- Ag (space group No. 225): EAM (force field) bulk modulus K 104 GPa [experimental value: bulk modulus = 103.6 GPa (single crystal, from (C11+2C12)/3, ultrasonic)]